crystal & symmetry & case & method & remark & result \\
\hline
R8 germanium & - & - & DFT-PBE & - & DOS within ~0.2 eV of E$_F$ 0.127 states/eV per atom \\
arsenopyrite-type cobalt diantimonide & - & (001) face, 11.5-Å-thick slab & DFT-PBE & - & DOS within ~0.2 eV of E$_F$ 0.450 states/eV per atom \\
Lu-In compound LuIn$_3$ & No. 221 & (111) face, 10.4-Å-thick slab & SCAN & doubtful & DOS within ~0.2 eV of E$_F$ 0.442 states/eV per atom \\
CsCl-type RuTi & - & (110) face, 17.2-Å-thick slab & DFT-r2SCAN & - & DOS within ~0.2 eV of E$_F$ 0.448 states/eV per atom \\
GeCo & No. 221 & - & DFT-PBE & - & DOS within ~0.2 eV of E$_F$ 0.615 states/eV per atom; mean carrier speed at the Fermi energy 3.772 10⁵ m/s; spin polarization near the Fermi level -33.02 %; largest local spin magnetic moment μ$_{spin}$ 0.880 Bohr magnetons \\
cubic palladium diselenide & - & (010) face, 12.5-Å-thick slab & DFT-PBE & - & DOS within ~0.2 eV of E$_F$ 0.453 states/eV per atom \\
NaCl-type thorium mononitride & - & (001) face, 12.8-Å-thick slab & DFT (LDA) & - & DOS within ~0.2 eV of E$_F$ 0.429 states/eV per atom \\
PtTe (platinum telluride) & No. 166 & isolated sheet, 2-layer stack & PBE+D3(BJ) & - & DOS within ~0.2 eV of E$_F$ 0.467 states/eV per atom \\
Ag-Ni-Cu-Al compound AgNiCuAl & No. 99 & - & DFT-PBEsol & - & DOS within ~0.2 eV of E$_F$ 0.386 states/eV per atom; mean carrier speed at the Fermi energy 6.977 10⁵ m/s \\
Fe & - & (111) film, about 7 Å thick, with Ni for the outermost Fe & DFT-PBEsol & - & DOS within ~0.2 eV of E$_F$ 1.131 states/eV per atom; spin polarization near the Fermi level -25.96 %; largest local spin magnetic moment μ$_{spin}$ 2.683 Bohr magnetons \\
Mn-Co-Al compound MnCoAl$_2$ & - & (110)-oriented film, roughly 8 Å in thickness, outermost Al sites occupied by Ga & DFT-PBE & - & DOS within ~0.2 eV of E$_F$ 0.777 states/eV per atom; spin polarization near the Fermi level -10.96 %; largest local spin magnetic moment μ$_{spin}$ 2.952 Bohr magnetons \\
FeB4 & Pnnm & (010) surface, 13.2 Å film & DFT (LDA) & - & DOS within ~0.2 eV of E$_F$ 0.240 states/eV per atom; spin polarization near the Fermi level -4.96 %; largest local spin magnetic moment μ$_{spin}$ 0.266 Bohr magnetons \\